1. the gas-phase dissociative ionization e⁻ + IrCl3(NH2) → IrCl3 + NH2⁺ + 2 e⁻: B2GP-PLYP-D3(BJ)//ωB97X-D3(BJ) (remark: not checked against measurements; spin-contaminated) thermochemical threshold energy at 0 K 13.60 eV
2. gas-phase dissociative electron attachment e⁻ + VO(OiPr)2 → V(OiPr)2 + O⁻: r2SCAN-D4//ωB97X-D3(BJ) (remark: not checked against measurements) thermochemical threshold energy at 0 K 4.99 eV
3. gas-phase dissociative ionization e⁻ + norbornadiene → C7H7 (SMILES C1=CC2C=C[C]1C2) + H⁺ + 2 e⁻, parent molecule: bicyclo[2.2.1]hepta-2,5-diene: r2SCAN-D4//ωB97X-D3(BJ) thermochemical threshold energy at 0 K 18.01 eV
4. gas-phase dissociative ionization e⁻ + TeCl(OMe) → TeCl⁺ + OCH3 + 2 e⁻: ωB97M-V//ωB97X-D3(BJ) (remark: not checked against measurements) thermochemical threshold energy at 0 K 11.02 eV
5. gas-phase dissociative electron attachment e⁻ + MoCp(allyl)(CO)2 → Mo(allyl)(CO)2⁻ + Cp: ωB97M-V//ωB97X-D3(BJ) (remark: not checked against measurements) thermochemical threshold energy at 0 K 3.20 eV
6. dissociative electron ionisation of an isolated SnHI molecule into SnH⁺, atomic iodine and 2 outgoing electrons: r2SCAN-D4//ωB97X-D3(BJ) (remark: not checked against measurements) thermochemical threshold energy at 0 K 10.20 eV
7. gas-phase dissociative ionization e⁻ + Ge(vinyl) → Ge + C2H3⁺ + 2 e⁻: PBE0-D3(BJ)//ωB97X-D3(BJ) (remark: not checked against measurements; an atom's spin-orbit lowering may be too small) thermochemical threshold energy at 0 K 11.71 eV
8. the gas-phase dissociative electron attachment e⁻ + SnH(OMe) → Sn(OMe)⁻ + H: CCSD(T)//ωB97X-D3(BJ) (remark: not checked against measurements) thermochemical threshold energy at 0 K 1.72 eV